Calculated properties

YNiAs in P63/mmc by r2SCAN -> G 56 GPa, Young modulus 144 GPa
TaOs₃ in #221 by r2SCAN -> G 180 GPa, Young modulus 462 GPa
BaSn₂As₂ in #194, treated as non-magnetic by r2SCAN -> G 29 GPa, Young modulus 70 GPa
HfPd in #63 by PBE -> G 31 GPa, Young modulus 86 GPa
AgBiTe₂ in #10 by r²SCAN+rVV10 -> G 12.3 GPa, Young modulus 33.7 GPa
HoSBr in Pmmn by r²SCAN+rVV10 -> G 19 GPa, Young modulus 45 GPa
Cr₅RuB₄ in #83 by PBE -> G 183 GPa, Young modulus 456 GPa
Th₂ReOs₃ in #63 by r2SCAN -> G 50.4 GPa, Young modulus 140 GPa
Na₂H(BH₄) in #26 by r2SCAN -> G 6.1 GPa, Young modulus 16 GPa
Gd₂MgSiO₆ in #14 by r2SCAN -> G 109 GPa, Young modulus 273 GPa
Pb₃La₂Cl₁₂ in #147, treated as non-magnetic by r²SCAN+rVV10 -> G 18.8 GPa, Young modulus 49.3 GPa
Li₂In₃ in #83 by r2SCAN -> G 18 GPa, Young modulus 48 GPa
ZrCoZnAl₄ in #123 by r2SCAN -> G 87 GPa, Young modulus 211 GPa
LuAuIn in #216 by r2SCAN -> G 20 GPa, Young modulus 55 GPa
MoAl5 in R-3c by r2SCAN -> G 99 GPa, Young modulus 237 GPa
A15 Mo₃Ir by r2SCAN -> G 118 GPa, Young modulus 313 GPa
cryolite-type Na₃ScF₆ by r2SCAN -> G 26 GPa, Young modulus 65 GPa
Li₂NH in #62 by PBE -> G 30.4 GPa, Young modulus 72 GPa
dolomite-type MgSn(BO₃)₂ by r²SCAN+rVV10 -> G 93 GPa, Young modulus 234 GPa
ZrNiAl in #189 by r2SCAN -> G 77.8 GPa, Young modulus 199 GPa
TiPtGa in #194, treated as non-magnetic by r2SCAN -> G 60 GPa, Young modulus 162 GPa
Tm3Lu3AuBi2 in P-62m by r2SCAN -> G 32.5 GPa, Young modulus 83.9 GPa
TaMn₂ in #194 by r2SCAN -> G 115 GPa, Young modulus 260 GPa
YReIr in #74, treated as non-magnetic by r2SCAN -> G 67 GPa, Young modulus 183 GPa